Calculated properties

According to r2SCAN, the (001) surface plane of cadmium(II) oxide (space group P4₂/mnm) (7.2-Å-thick slab) has a γ_surf of 1.06 J m⁻². In the lab, CdO (Fm-3m) shows a mean surface energy of 0.5 J/m² (rough surface enthalpy from heat of dissolution of powder, heat of solution calorimetry).